The Si_Al + O_i defect complex in cubic Al (Fm-3m, #225) (108-atom host supercell) was studied in PBEsol on rescaled r2SCAN geometries (remark: not checked against measurements; takes r2SCAN's k-mesh correction, which is too large for this functional; may not be converged with the k-mesh; only an order of magnitude, with no vibrational entropy), where its log10 of the equilibrium association constant K = [XY]/([X][Y]) in dilute solution at 100 °C (pair and free-solute concentrations per host atom) equals 1.4 and its log10 of the equilibrium association constant K = [XY]/([X][Y]) in dilute solution at 400 °C (pair and free-solute concentrations per host atom) equals 1.2.
Within r2SCAN, the substitutional F-F pair on Cu sites in cubic Cu (Fm-3m, #225) (108-atom host supercell) (remark: not checked against measurements; the two sharing one site, which wasn't tried, may be lower; only an order of magnitude, with no vibrational entropy) is found to have a log10 of the equilibrium association constant K = [XY]/([X][Y]) in dilute solution at 100 °C (pair and free-solute concentrations per host atom) of 6.6 and a log10 of the equilibrium association constant K = [XY]/([X][Y]) in dilute solution at 400 °C (pair and free-solute concentrations per host atom) of 3.1.